a-InGaZnO (In:Ga:Zn = 4:1:1), O atom (of a hydroxyl; neighbours In at 2.13 Å (which has 5 O), In at 2.25 Å (6 O), In at 2.53 Å (6 O); H at 0.978 Å; 0.98 Å from the defect) at interstitial H (charge +1; as a hydroxyl; nearest metals In at 2.4 Å, In at 2.6 Å, In at 2.7 Å, Zn at 2.7 Å and In at 3.1 Å)
functional: r2SCAN with a full core hole
remark: such values missed their lab check; a learned potential made the glass
defect-induced shift of the same atom's O K-edge onset: 2.31 eV
O K-edge XAS spectral centroid relative to that of the same atom in the absence of the defect: 1.01 eV

clean TiN(100), 1,2,4-triazole adsorbed, 1.16 nm² periodic slab model
functional: r2SCAN+rVV10
dipole moment change per cell upon adsorption (positive end outward = positive): 0.01 e Å
Φ(with adsorbate) − Φ(without adsorbate): -0.03 eV
zero-point energy (ZPE) contribution to the adsorption energy: 0.03 eV
adsorption entropy ΔS_ads at 250 °C and 1 bar, harmonic approximation: -165 J/(mol K)

single N-for-O substitution in an amorphous InGaZnO4 model obtained by cooling at 3 K ps⁻¹, on a host O site, original nearest neighbours Ga (1.84 Å), Ga (1.86 Å) and In (2.20 Å)
functional: HISS
remark: a learned potential made the glass; not checked against measurements, and a related check on crystals missed; a single hole may be bound too weakly; one site in one model; includes a lasting rearrangement of the glass
U_eff: 0.54 eV

molybdenum (Im-3m, no. 229), suspended (110)-oriented film, 0.22 nm in thickness,, thickness 1 ML, temperature 300 K, current direction [1-1-1]
functional: PBEsol on rescaled r2SCAN geometries
remark: not checked against measurements; the relaxation wasn't fully converged; functionals differ widely on its moments
ballistic conductance per unit width: 10.8 G₀/nm
conductance per unit cross-section in the ballistic limit: 3.78 ×10¹⁵ S/m²
ballistic G/A as a fraction of the bulk value: 2.93
conductivity ratio σ/σ_bulk assuming equal, constant relaxation times: 2.39

ZrCl4/β-Mo2N(001) (clean surface), associative (non-dissociative) adsorption at 0.69 nm⁻²
functional: r2SCAN+rVV10
remark: the surface is metastable, as it has a lower form
surface distortion energy: 0.55 eV
energy cost of distorting the adsorbate from its free geometry to its adsorbed geometry: 2.73 eV
adsorbate-slab interaction energy, excluding deformation energies: -7.62 eV
non-local dispersion part of the adsorption energy: -0.80 eV
zero-point vibrational energy difference upon adsorption: 0.04 eV
highest harmonic wavenumber of the adsorbate: 308 cm-1

polycrystalline L12 Al3Sc interconnect line with no liner, trench depth = 2 × width, 295 K, diffuse wall scattering, grains as long as the line is wide
functional: LAK + a Boltzmann-Landauer line model
remark: not checked against measurements; some of the line model's inputs missed their lab checks; the grain boundaries' resistance may depend on the cell
line resistance (8 nm trench width): 3260 Ω/μm
line resistance (10 nm trench width): 1730 Ω/μm
line resistance (15 nm trench width): 560 Ω/μm
line resistance (20 nm trench width): 255 Ω/μm
line resistance (50 nm trench width): 23.7 Ω/μm

P63mc ZnO containing 1.2×10²¹ cm⁻³ of Y_Zn substitutional defects (2.78% of Zn sites), periodic dopants in charge state q = 0, undoped lattice parameters from r2SCAN, w/o SOC
functional: r²SCAN
remark: not checked against measurements
number of free electrons per dopant atom: 1

CH2OH_ad → HCHO_ad + H_ad on RhSi(011) (MnP-type, Si-terminated, axes b < a < c)
functional: rev-vdW-DF2
d(O–H) at the transition state for the bond being cleaved: 1.28 Å
ν_imag of the transition state (magnitude, slab frozen): 1089 cm-1
total net Bader charge of the adsorbed species in the TS geometry: -0.95 e
zero-point vibrational energy correction to the forward reaction barrier: -0.14 eV

CH2CCCCH2(ads) on the mixed Sc–Si termination of ScSi(010) (unit cell edges c < a < b)
functional: rev-vdW-DF2
ΔE_ZPE,ads: 0.02 eV
net charge of the adsorbed species by Bader analysis: -2.36 e
Δφ on adsorption at 1.16 nm² per adsorbate: 0.61 eV
highest harmonic vibrational frequency of the adsorbate: 3049 cm-1

dangling bond of Si3≡C• type near the SiO2/4H-SiC(1-100) interface, 0.2 Å into the 4H-SiC from interface 1, total charge 0, reaction: C• + H2 → C-H + H
functional: LC-ωPBE
remark: one path at one site in one model; the same calculation in HSE06 missed its lab check
E_IS relative to neutral DB + H2(g): 0.05 eV
transition-state energy relative to the isolated neutral dangling bond and gas-phase H2: 0.63 eV
ΔE_FS vs. DB⁰ + H2(g): -0.02 eV
ΔE_rxn (separated reactants → separated products): -0.05 eV

OH-terminated 4H-SiC(0001) (one OH per surface Si atom), reaction O-H* + SiMe3(NMe2) → O-SiMe3* + HNMe2 (SiMe3(NMe2) = (dimethylamino)trimethylsilane), surface cell area 0.98 nm², p = 10 Pa
functional: transition-state theory on optB88-vdW//r2SCAN+rVV10
remark: r2SCAN+rVV10 missed its lab check on sticking probabilities; a higher saddle may lie on the way; on the hexagonally stacked one of this polytype's two terraces
log10 of the net rate per site in s⁻¹ at 150 °C, ignoring competing reactions: -17.4
log10 of the net rate per site in s⁻¹ at 250 °C, ignoring competing reactions: -15.1
log10 of the net rate per site in s⁻¹ at 350 °C, ignoring competing reactions: -13.5
log10 of the net rate per site in s⁻¹ at 450 °C, ignoring competing reactions: -12.3

clean GaAs(001)(2×4)-β2, reaction PH3(g) → PH2* + H* (dissociative adsorption; PH2 goes to the Ga atom and H to the As atom) at a threefold atom at the trench's edge and the dimer atom that it bears (bare Ga and bare As), 2.55 nm² simulation cell
functional: RPBE//r2SCAN+rVV10
remark: not checked against measurements
adsorption energy of the reactant before it reacts (negative values mean binding): -0.19 eV
energy of reaction, from isolated reactants to product: -0.13 eV

aqueous-phase scission of the silicon–oxygen bond in Si(OSiH3)(OH)F-OSiH3 (a molecular model for SiO2) by the OH⁻ ion, 3 extra explicit H2O, [etchant] = 1 M, associative pathway
functional: LC-ωPBE-D3(BJ)/SMD//B3LYP-D4
remark: this method missed its lab check
overall free-energy barrier ΔG‡ (25 °C, largest climb from the reactants or any earlier minimum): 64.2 kJ mol⁻¹
per-bond log10 TST rate (rate in s⁻¹) for 1 M etchant at T = 25 °C: 1.5

Sn2Li5 (R-3m, no. 166)
functional: r²SCAN
lattice parameter a (hexagonal setting): 4.715 Å
hexagonal lattice constant c: 19.700 Å

amorphous SiO2 with 4.1 OH per nm², reaction [C2H3O2]* + WF6 → F* + [C2H3O2]WF5 at a full inhibitor layer of acetic acid (bound by AcOH + OH* → C2H3O2* + H2O; 3.4 per nm²), less one molecule per cell,, 1.45 nm² cell
functional: r2SCAN+rVV10
remark: an unconfirmed saddle; one patch of a glass that a learned potential made; the slab has a lower form
length of the reacting W–O bond in the transition-state structure: 2.05 Å
length of the reacting F–Si bond in the transition-state structure: 2.00 Å
length of the reacting W–F bond in the transition-state structure: 2.06 Å
length of the reacting O–Si bond in the transition-state structure: 2.80 Å

Pt adsorbed on free-standing monolayer 1T-SnS2
functional: r2SCAN+rVV10 with spin–orbit coupling
remark: such values missed their lab check
charge-state transition level (2+/+) referenced to the VBM: -0.26 eV
charge-state transition level (2+/+) under the CBM: 2.22 eV
ε(+2/+1) − E_vac: -7.37 eV
charge-state transition level (+/0) referenced to the VBM: 0.77 eV
charge-state transition level (+/0) under the CBM: 1.19 eV
ε(+1/0) − E_vac: -6.34 eV